Relaxed structures from a DFT study of the Ga vacancy at the Ga core of the 30° Shockley partial in GaP (F-43m)

They can include metastable forms and reference structures, such as a clean host or a free molecule. Learned potentials proposed many of the starting structures, and made any amorphous part.

The defect in the perfect supercell (Ga287P288, charge -1), relaxed in r2SCAN:
575
Lattice="20.0321 -18.8864 0 20.0321 18.8864 0 0 0 15.4207" pbc="T T T"
Ga 20.037 -18.87 0.003
P 20.037 -16.512 0.001
Ga 22.262 -15.729 0.001
P 15.579 -13.38 0
P 22.263 -13.369 -0.001
Ga 17.805 -12.59 0
Ga 24.49 -12.583 0
P 11.127 -10.232 0.003
P 17.808 -10.228 -0.001
Ga 13.353 -9.443 0.001
Ga 26.725 -9.437 -0.001
P 13.355 -7.082 0.002
Ga 8.898 -6.297 0.004
Ga 15.582 -6.293 -0.001
Ga 29.038 -6.313 0.024
P 8.901 -3.936 0.003
P 15.582 -3.932 0
P 35.644 -3.88 0.014
Ga 4.443 -3.152 0.005
Ga 31.212 -3.236 0.024
Ga 11.127 -3.147 0.002
P 4.445 -0.791 0.003
P 11.128 -0.786 0.002
P 17.805 -0.781 0.002
P 37.85 -0.761 0.005
Ga 6.669 -0.006 0.002
Ga 13.353 0.006 0.003
Ga 20.032 0.006 0
Ga 33.388 -0.014 0.001
P 6.667 2.352 0.002
P 13.352 2.365 0.006
P 20.029 2.366 0.008
Ga 8.889 3.138 0.002
Ga 35.61 3.143 0.001
Ga 15.573 3.167 0.007
Ga 22.255 3.151 0.004
P 8.883 5.489 0.004
P 15.567 5.526 0.018
P 22.252 5.511 0.012
P 28.936 5.499 0.001
Ga 11.104 6.277 0.005
Ga 17.791 6.317 0.021
Ga 24.478 6.295 0.006
Ga 31.16 6.292 0.001
P 11.09 8.608 0.013
P 17.781 8.673 0.031
P 24.476 8.656 0.011
Ga 20.005 9.449 0.022
Ga 26.703 9.44 0.006
P 20.01 11.808 0.019
P 26.704 11.801 0.007
Ga 22.235 12.589 0.009
P 22.251 14.95 0.008
Ga 17.815 15.769 0.006
Ga 13.172 9.723 0.249
Ga 15.259 12.67 0.25
Ga 12.958 12.085 1.337
P 30.3 -7.084 1.828
P 32.359 -4.168 1.828
Ga 18.919 -15.734 1.929
P 18.921 -13.372 1.928
P 25.594 -13.379 1.929
Ga 14.466 -12.593 1.928
Ga 21.148 -12.585 1.927
P 14.467 -10.23 1.929
P 21.151 -10.224 1.924
P 27.817 -10.234 1.93
Ga 16.694 -9.441 1.927
Ga 23.38 -9.439 1.921
Ga 30.032 -9.412 1.905
P 10.013 -7.084 1.932
P 16.697 -7.08 1.926
P 23.401 -7.078 1.909
Ga 12.24 -6.295 1.929
Ga 18.925 -6.292 1.923
Ga 25.643 -6.303 1.896
P 5.56 -3.937 1.933
P 12.241 -3.934 1.929
P 18.922 -3.93 1.925
P 25.614 -3.94 1.906
Ga 27.847 -3.164 1.901
Ga 7.786 -3.15 1.931
Ga 14.467 -3.144 1.928
Ga 21.15 -3.144 1.92
Ga 34.465 -3.142 1.907
P 1.112 -0.785 1.93
P 7.787 -0.789 1.93
P 14.467 -0.784 1.93
P 21.145 -0.783 1.926
P 27.834 -0.799 1.907
P 34.502 -0.779 1.931
Ga 3.335 0 1.931
Ga 10.013 0 1.93
Ga 16.691 0.01 1.93
Ga 23.373 0.001 1.921
Ga 30.072 -0.039 1.898
Ga 36.724 0.003 1.931
P 30.056 2.333 1.912
P 3.336 2.362 1.929
P 10.013 2.358 1.929
P 16.687 2.37 1.936
P 23.369 2.362 1.93
P 36.727 2.366 1.929
Ga 5.561 3.148 1.93
Ga 25.597 3.145 1.924
Ga 32.275 3.14 1.923
Ga 12.238 3.153 1.935
Ga 18.913 3.158 1.937
P 12.24 5.506 1.932
P 18.909 5.517 1.946
P 25.593 5.507 1.933
P 32.273 5.504 1.927
Ga 7.788 6.297 1.93
Ga 21.134 6.301 1.942
Ga 27.82 6.29 1.928
P 21.132 8.661 1.947
P 27.818 8.652 1.933
Ga 23.358 9.444 1.94
Ga 30.044 9.441 1.931
P 23.359 11.805 1.938
Ga 25.586 12.587 1.935
P 18.92 14.954 1.933
Ga 21.137 15.738 1.936
Ga 14.47 6.298 1.957
P 14.466 8.631 1.964
Ga 16.671 9.457 1.969
P 16.716 11.812 1.965
Ga 18.916 12.587 1.959
Ga 29.051 -6.333 3.71
Ga 31.235 -3.242 3.711
P 13.417 11.758 3.744
Ga 26.713 -9.44 3.844
P 20.044 -7.077 3.847
P 26.777 -7.082 3.809
Ga 22.277 -6.294 3.837
P 28.978 -3.964 3.802
P 35.613 -3.952 3.835
P 22.266 -3.932 3.844
Ga 24.497 -3.152 3.833
P 24.489 -0.789 3.844
P 31.184 -0.848 3.811
Ga 26.72 -0.008 3.834
Ga 33.385 -0.002 3.845
P 26.711 2.355 3.848
Ga 28.942 3.132 3.84
P 11.146 8.66 3.834
P 20.031 -16.524 3.857
Ga 22.256 -15.737 3.856
P 15.58 -13.376 3.856
P 22.257 -13.375 3.855
Ga 17.806 -12.587 3.855
Ga 24.483 -12.588 3.854
P 11.126 -10.232 3.858
P 17.808 -10.226 3.854
P 24.485 -10.227 3.852
Ga 13.353 -9.443 3.856
Ga 20.036 -9.438 3.851
P 13.354 -7.082 3.857
Ga 8.896 -6.298 3.86
Ga 15.582 -6.293 3.855
P 8.9 -3.937 3.859
P 15.581 -3.932 3.856
Ga 4.448 -3.149 3.861
Ga 11.126 -3.148 3.858
Ga 17.807 -3.141 3.854
P 4.45 -0.787 3.859
P 11.127 -0.788 3.858
P 17.804 -0.78 3.859
P 37.839 -0.789 3.856
Ga 6.675 0 3.858
Ga 13.353 0.002 3.859
Ga 20.031 0.007 3.856
P 6.676 2.361 3.857
P 13.353 2.36 3.862
P 20.027 2.367 3.865
P 33.386 2.361 3.853
Ga 15.581 3.147 3.874
Ga 35.611 3.149 3.855
Ga 8.903 3.151 3.857
Ga 22.254 3.152 3.859
P 8.906 5.508 3.855
P 15.579 5.498 3.886
P 22.25 5.513 3.869
P 28.935 5.497 3.852
Ga 11.132 6.309 3.854
Ga 17.798 6.302 3.881
Ga 24.477 6.296 3.862
Ga 31.159 6.292 3.854
P 17.8 8.659 3.888
P 24.475 8.657 3.868
Ga 13.4 9.423 3.897
Ga 20.022 9.447 3.882
Ga 26.702 9.44 3.862
P 20.04 11.807 3.888
P 26.701 11.802 3.864
Ga 15.613 12.554 3.898
Ga 22.258 12.589 3.877
P 22.257 14.952 3.863
Ga 17.793 15.731 3.855
Ga 20.028 18.886 3.857
P 30.074 -7.091 5.711
Ga 25.633 -6.3 5.731
Ga 32.307 -6.319 5.659
P 32.29 -3.956 5.712
Ga 27.853 -3.168 5.723
Ga 30.066 -0.031 5.732
Ga 18.917 -15.738 5.783
P 18.918 -13.376 5.783
P 25.597 -13.377 5.781
Ga 14.466 -12.59 5.783
Ga 21.145 -12.588 5.782
P 14.468 -10.228 5.784
P 21.146 -10.226 5.78
P 27.831 -10.23 5.77
Ga 16.695 -9.44 5.782
Ga 23.374 -9.44 5.775
P 10.011 -7.084 5.788
P 16.699 -7.079 5.781
P 23.394 -7.079 5.761
Ga 12.239 -6.296 5.786
Ga 18.928 -6.29 5.777
P 5.562 -3.937 5.79
P 12.241 -3.935 5.786
P 18.922 -3.929 5.78
P 25.616 -3.939 5.753
Ga 34.511 -3.163 5.753
Ga 7.787 -3.149 5.788
Ga 14.467 -3.145 5.785
Ga 21.15 -3.144 5.773
P 1.112 -0.786 5.786
P 7.788 -0.788 5.786
P 14.467 -0.785 5.787
P 21.146 -0.782 5.782
P 27.834 -0.802 5.754
P 34.502 -0.794 5.771
Ga 3.336 0 5.786
Ga 10.014 0.001 5.786
Ga 16.693 0.006 5.793
Ga 23.375 0.001 5.773
Ga 36.723 -0.003 5.779
P 30.055 2.339 5.764
P 3.338 2.361 5.784
P 10.015 2.36 5.785
P 16.69 2.364 5.806
P 23.369 2.363 5.785
P 36.725 2.361 5.782
Ga 5.563 3.149 5.783
Ga 25.597 3.146 5.777
Ga 32.273 3.146 5.777
Ga 12.241 3.152 5.788
Ga 18.915 3.155 5.798
P 12.241 5.509 5.787
P 18.911 5.514 5.81
P 25.592 5.507 5.788
P 32.272 5.508 5.783
Ga 7.792 6.298 5.778
Ga 14.471 6.289 5.816
Ga 21.137 6.3 5.802
Ga 27.82 6.287 5.782
P 14.476 8.639 5.84
P 21.136 8.66 5.811
P 27.817 8.651 5.789
Ga 10.034 9.438 5.752
Ga 16.694 9.442 5.823
Ga 23.362 9.443 5.801
Ga 30.043 9.441 5.787
P 16.712 11.801 5.841
P 23.366 11.804 5.808
Ga 18.926 12.589 5.817
Ga 25.59 12.588 5.797
P 18.918 14.952 5.788
Ga 21.14 15.737 5.789
Ga 28.948 -6.301 7.628
Ga 31.171 -3.157 7.628
P 20.031 -16.525 7.711
Ga 22.256 -15.738 7.711
P 15.58 -13.377 7.71
P 22.258 -13.376 7.709
Ga 17.806 -12.589 7.71
Ga 24.484 -12.589 7.707
P 11.127 -10.232 7.713
P 17.808 -10.227 7.71
P 24.487 -10.229 7.702
Ga 13.353 -9.443 7.712
Ga 20.035 -9.44 7.707
Ga 26.717 -9.445 7.692
P 13.356 -7.081 7.712
P 20.045 -7.078 7.703
P 26.721 -7.084 7.674
Ga 8.897 -6.297 7.718
Ga 15.584 -6.293 7.71
Ga 22.277 -6.294 7.691
P 8.901 -3.936 7.715
P 15.583 -3.932 7.711
P 22.266 -3.933 7.697
P 28.944 -3.941 7.666
P 35.612 -3.935 7.702
Ga 24.496 -3.152 7.681
Ga 4.446 -3.15 7.717
Ga 11.127 -3.147 7.714
Ga 17.809 -3.141 7.712
P 4.449 -0.788 7.714
P 11.128 -0.786 7.714
P 17.806 -0.78 7.721
P 24.49 -0.79 7.696
P 31.167 -0.796 7.675
P 37.837 -0.787 7.71
Ga -0.003 -0.001 7.712
Ga 6.674 0 7.714
Ga 13.354 0.005 7.715
Ga 20.033 0.007 7.713
Ga 26.719 -0.008 7.682
Ga 33.392 -0.006 7.693
P 6.676 2.361 7.712
P 13.353 2.365 7.718
P 20.028 2.368 7.726
P 26.712 2.354 7.7
P 33.387 2.358 7.704
Ga 8.902 3.15 7.712
Ga 28.941 3.131 7.695
Ga 35.612 3.147 7.708
Ga 15.577 3.161 7.736
Ga 22.255 3.151 7.717
P 8.902 5.509 7.709
P 22.25 5.513 7.73
P 28.936 5.497 7.708
Ga 11.13 6.298 7.711
Ga 17.798 6.304 7.743
Ga 24.477 6.295 7.72
Ga 31.159 6.293 7.71
P 11.128 8.656 7.701
P 24.474 8.656 7.729
Ga 13.353 9.448 7.743
Ga 20.02 9.446 7.744
Ga 26.702 9.438 7.72
P 13.351 11.806 7.665
P 26.702 11.801 7.725
Ga 15.575 12.59 7.744
Ga 22.244 12.589 7.738
P 22.252 14.951 7.72
Ga 17.804 15.736 7.713
P 15.571 5.521 7.756
P 17.795 8.663 7.76
P 20.016 11.807 7.758
Ga 18.918 -15.738 9.638
P 18.919 -13.376 9.638
P 25.595 -13.377 9.636
Ga 14.467 -12.592 9.638
Ga 21.146 -12.588 9.637
P 14.468 -10.23 9.639
P 21.149 -10.227 9.634
P 27.821 -10.23 9.627
Ga 16.694 -9.441 9.637
Ga 23.377 -9.441 9.63
P 10.016 -7.084 9.643
P 16.7 -7.08 9.636
P 23.385 -7.08 9.624
P 30.036 -7.086 9.572
Ga 12.242 -6.295 9.64
Ga 18.929 -6.293 9.633
Ga 25.616 -6.296 9.608
Ga 32.24 -6.271 9.567
P 5.56 -3.937 9.645
P 12.243 -3.934 9.64
P 18.925 -3.932 9.636
P 25.6 -3.936 9.613
P 32.273 -3.921 9.572
Ga 7.786 -3.148 9.643
Ga 14.469 -3.144 9.639
Ga 21.154 -3.147 9.629
Ga 27.823 -3.147 9.588
Ga 34.504 -3.145 9.621
P 1.108 -0.788 9.642
P 7.788 -0.787 9.641
P 14.468 -0.783 9.642
P 21.149 -0.785 9.637
P 27.825 -0.788 9.614
P 34.499 -0.785 9.629
Ga 3.333 -0.001 9.642
Ga 10.014 0.004 9.641
Ga 16.691 0.016 9.65
Ga 23.378 -0.002 9.628
Ga 30.056 -0.016 9.61
Ga 36.725 0 9.636
P 30.052 2.348 9.627
P 3.336 2.361 9.64
P 10.015 2.365 9.642
P 23.372 2.359 9.64
P 36.724 2.362 9.637
Ga 5.562 3.149 9.639
Ga 25.6 3.142 9.633
Ga 32.275 3.142 9.632
Ga 12.241 3.156 9.645
P 12.237 5.516 9.646
P 25.595 5.504 9.643
P 32.273 5.505 9.637
Ga 7.79 6.296 9.635
Ga 27.823 6.286 9.638
P 27.82 8.649 9.644
Ga 10.015 9.439 9.621
Ga 30.045 9.441 9.642
P 18.909 14.953 9.647
Ga 21.136 15.736 9.646
P 16.685 2.38 9.666
Ga 18.912 3.163 9.656
P 18.904 5.524 9.676
Ga 14.454 6.332 9.684
Ga 21.132 6.303 9.661
P 14.438 8.706 9.711
P 21.124 8.664 9.677
Ga 23.353 9.443 9.66
Ga 16.675 9.455 9.689
P 16.636 11.815 9.711
P 23.349 11.805 9.669
Ga 18.88 12.591 9.685
Ga 25.581 12.587 9.654
P 26.726 -7.081 11.545
Ga 28.946 -6.276 11.49
P 28.923 -3.925 11.523
Ga 24.494 -3.15 11.55
Ga 31.147 -3.163 11.491
P 31.166 -0.802 11.546
P 20.029 -16.525 11.567
Ga 22.256 -15.737 11.567
P 15.579 -13.379 11.566
P 22.258 -13.375 11.565
Ga 17.805 -12.59 11.566
Ga 24.486 -12.588 11.565
P 11.128 -10.233 11.569
P 17.808 -10.228 11.565
P 24.488 -10.226 11.56
Ga 13.354 -9.444 11.567
Ga 20.036 -9.441 11.563
Ga 26.717 -9.442 11.556
P 13.357 -7.082 11.567
P 20.042 -7.08 11.561
Ga 8.899 -6.297 11.57
Ga 15.584 -6.293 11.565
Ga 22.272 -6.295 11.556
P 8.902 -3.935 11.569
P 15.583 -3.932 11.566
P 22.266 -3.934 11.557
P 35.606 -3.927 11.559
Ga 4.444 -3.151 11.572
Ga 11.128 -3.145 11.568
Ga 17.81 -3.143 11.564
P 4.448 -0.788 11.569
P 11.129 -0.784 11.568
P 17.808 -0.782 11.57
P 24.489 -0.789 11.556
P 37.832 -0.785 11.567
Ga 6.674 0 11.569
Ga 13.355 0.008 11.569
Ga 20.035 0.005 11.566
Ga 26.717 -0.007 11.551
Ga 33.388 -0.006 11.557
Ga 40.059 0 11.571
P 6.676 2.362 11.567
P 13.352 2.368 11.573
P 20.031 2.365 11.576
P 26.712 2.355 11.561
P 33.385 2.356 11.562
Ga 22.258 3.149 11.57
Ga 28.94 3.135 11.559
Ga 35.611 3.145 11.565
Ga 8.902 3.152 11.57
Ga 15.567 3.19 11.594
P 8.9 5.513 11.566
P 22.253 5.51 11.58
P 28.936 5.499 11.566
P 15.548 5.563 11.627
Ga 11.126 6.296 11.574
Ga 17.78 6.328 11.604
Ga 24.48 6.293 11.573
Ga 31.16 6.291 11.566
P 11.12 8.659 11.558
P 17.756 8.691 11.639
P 24.477 8.654 11.58
Ga 26.704 9.438 11.573
Ga 19.992 9.456 11.605
P 19.969 11.816 11.629
P 26.706 11.8 11.575
P 13.24 11.885 11.594
Ga 22.212 12.589 11.596
P 22.25 14.951 11.575
Ga 17.804 15.741 11.576
Ga 13.328 9.471 11.674
Ga 15.545 12.607 11.674
P 30.142 -7.016 13.403
P 32.242 -4.045 13.403
Ga 18.912 -15.743 13.494
P 18.916 -13.379 13.493
P 25.605 -13.365 13.492
Ga 14.467 -12.592 13.494
Ga 21.144 -12.59 13.493
P 14.468 -10.23 13.494
P 21.148 -10.228 13.49
P 27.845 -10.196 13.485
Ga 16.694 -9.442 13.493
Ga 23.377 -9.441 13.489
P 10.015 -7.084 13.497
P 16.698 -7.08 13.492
P 23.389 -7.08 13.483
Ga 12.241 -6.295 13.495
Ga 18.927 -6.293 13.489
Ga 25.622 -6.297 13.481
P 32.287 -6.305 13.498
P 5.561 -3.937 13.498
P 12.242 -3.934 13.495
P 18.923 -3.932 13.491
P 25.607 -3.936 13.477
Ga 27.837 -3.157 13.479
Ga 34.513 -3.193 13.504
Ga 7.786 -3.149 13.496
Ga 14.468 -3.144 13.493
Ga 21.151 -3.146 13.487
P 1.11 -0.786 13.498
P 7.788 -0.788 13.496
P 14.467 -0.783 13.496
P 21.148 -0.785 13.492
P 27.828 -0.795 13.478
P 34.475 -0.818 13.486
Ga 3.335 0.001 13.496
Ga 10.014 0.003 13.495
Ga 16.692 0.01 13.496
Ga 23.375 -0.001 13.487
Ga 30.059 -0.022 13.483
Ga 36.711 -0.019 13.497
P 30.053 2.344 13.486
P 36.716 2.349 13.493
P 3.34 2.366 13.494
P 10.015 2.363 13.497
P 16.689 2.372 13.504
P 23.371 2.36 13.496
Ga 25.598 3.144 13.491
Ga 32.275 3.142 13.491
Ga 5.567 3.156 13.494
Ga 12.242 3.158 13.499
Ga 18.915 3.16 13.504
P 12.234 5.516 13.504
P 18.909 5.519 13.515
P 25.595 5.505 13.499
P 32.273 5.505 13.493
Ga 7.804 6.316 13.496
Ga 21.135 6.301 13.508
Ga 27.822 6.288 13.495
P 21.13 8.661 13.517
P 27.82 8.651 13.499
Ga 10.065 9.446 13.504
Ga 23.356 9.442 13.507
Ga 30.045 9.441 13.496
P 23.358 11.803 13.507
Ga 25.586 12.588 13.5
P 18.909 14.957 13.505
Ga 21.135 15.735 13.501
Ga 14.425 6.408 13.561
Ga 16.606 9.504 13.567
Ga 18.798 12.593 13.563
P 14.356 8.795 13.677
P 16.525 11.862 13.676
P 24.494 -10.223 15.414
Ga 20.035 -9.44 15.418
P 20.042 -7.079 15.416
P 26.777 -7.079 15.384
Ga 22.273 -6.295 15.412
P 28.959 -3.951 15.393
P 22.265 -3.933 15.413
Ga 24.494 -3.15 15.408
Ga 17.808 -3.142 15.419
P 24.488 -0.788 15.413
P 31.182 -0.849 15.385
Ga 26.717 -0.007 15.409
P 26.711 2.355 15.416
P 33.386 2.351 15.416
Ga 28.94 3.135 15.415
